{"compound": "BiPd2Te3", "space_group": "P21", "method": "r2SCAN meta-GGA", "crystallographic density Dx [g/cc]": 8.90, "ΔE vs. competing phases [meV atom⁻¹]": 24, "E_coh [eV atom⁻¹]": 3.20, "DOS at EF [per eV per atom]": 0.54}
{"compound": "Cd2InBi5", "space_group": "Cm", "system": "(11-1)-oriented surface", "method": "RPBE", "surface energy per unit area [J/m²]": 0.15}
{"compound": "NiGa2", "space_group": "Fm-3m", "method": "r2SCAN meta-GGA", "heat of formation [eV atom⁻¹]": -0.32}
{"compound": "V3MoO6", "space_group": "Ia-3", "method": "r²SCAN+U", "heat of formation [eV atom⁻¹]": -2.37}
{"compound": "Ba4HfTi3O12", "space_group": "I4mm", "system": "neutral vacancy on the O sublattice (V_{O}), in the oxygen-rich limit", "method": "r2SCAN meta-GGA", "defect formation energy [eV]": 5.32}
{"compound": "La(CN2)F", "space_group": "Cmcm", "method": "r2SCAN meta-GGA", "compression modulus [GPa]": 105}
{"compound": "Hf2ZrC2", "space_group": "R-3m", "method": "r2SCAN meta-GGA", "crystallographic density Dx [g/cc]": 10.31, "ΔE vs. competing phases [meV atom⁻¹]": 42, "E_coh [eV atom⁻¹]": 7.60, "DOS at EF [per eV per atom]": 0.49}
{"compound": "Na6Fe(SO4)4", "space_group": "P21/c", "method": "r²SCAN+rVV10, with faces that a learned potential relaxed and DFT didn't", "5 nm particle formation energy from slabs optimized with a machine learning potential rather than DFT [eV atom⁻¹]": -1.857}
{"compound": "Al2CTe", "space_group": "I-42d", "system": "(101)-oriented surface", "method": "r²SCAN+rVV10", "remark": "may be polar", "surface energy per unit area [J/m²]": 1.35}
{"compound": "SrGe(PO4)2", "space_group": "C2/m", "method": "HSE06 hybrid DFT", "theoretical minimum vertical gap between the valence and conduction bands [eV]": 6.69}
{"compound": "Sr6In2N", "space_group": "Fm-3m", "method": "r2SCAN meta-GGA", "volume per atom [A^3/atom]": 34.5}
{"compound": "La3TiO", "space_group": "Pm-3m", "method": "DFT (PBEsol)", "net magnetization [μB/atom]": 0.00}